Computed values

When the (010) surface of HfO4Zr (Pc) (5.0 Å film) is calculated with SCAN (remark: doubtful: it includes the strain energy of another functional's geometry), the γ_surf is 1.86 J/m^2.